Relaxed structures from a DFT study of the gas-phase protolysis SiBr(NH2)3 + NH3 → Si(NH2)4 + HBr

They can include metastable forms and fragments. Learned potentials proposed many of the starting structures.

An intermediate (1 Br, 9 H, 4 N and 1 Si atoms, singlet), relaxed in ωB97X-D3(BJ):
15
pbc="F F F"
N -1.824 0.931 0.123
H -2.666 0.445 0.381
H -1.988 1.855 -0.238
Si -0.286 0.227 0.204
N -0.349 -1.088 1.275
H -0.793 -0.975 2.175
H 0.511 -1.625 1.348
N 0.877 1.462 0.157
H 1.842 1.143 0.131
H 0.769 2.27 0.752
Br 2.843 -1.41 -0.099
N 0.159 -0.67 -1.354
H -0.459 -1.453 -1.552
H 0.214 -0.059 -2.164
H 1.151 -1.054 -1.139
